We ran LAK ΔSCF on r2SCAN geometries on a Ga atom (neighbours O at 1.83, 1.84, 1.85 and 1.87 Å; nearest metal Zn at 3.01 Å; 2.47 Å from the defect) at interstitial H (charge +1; as a hydroxyl; nearest metals Ga at 2.5 Å, In at 2.7 Å, Zn at 3.0 Å, In at 3.2 Å and Ga at 3.6 Å) in amorphous InGaZnO4 (cooled at 270 K/ps) (remark: not checked against measurements; a learned potential made the glass; without the cell's charged background, about 0.2 eV higher per unit of positive charge) and found that its Ga 2p core-level binding energy shift relative to the Ga average in the defect-free film is 0.26 eV.